DFT results

Within DFT-PBEsol, N_O (site 2 of 2) in Ni4SrO8 (space group R-3m, rhombohedral) (1 in 16) is found to have a density of states within about 0.4 eV of the Fermi level of 0.527 states/eV per atom, a spin polarisation near the Fermi level of 39.04 %, a net spin moment of the cell of 2.916 μB and a largest spin moment on one atom of 0.880 μB.

Within vdW-DF-C09, Ta substituting for V in 2H-VS2 (space group P63/mmc) (1 in 8) (remark: doubtful: it includes the strain energy of another functional's geometry) is found to have a substitution energy of -0.38 eV.